{"compound": "GaP(110), otherwise clean", "system": "reaction Cl* + H* → HCl(g) (recombinative desorption) at two bonded surface atoms (Ga-Cl and P-H), 1.25 nm² cell", "method": "r2SCAN+rVV10", "remark": "charges from the smooth valence density", "q_Bader(reacting P) at the TS [e]": -0.79, "q_Bader(reacting Ga) at the TS [e]": 0.94, "q_Bader(reacting H) at the TS [e]": 0.25, "q_Bader(reacting Cl) at the TS [e]": -0.47}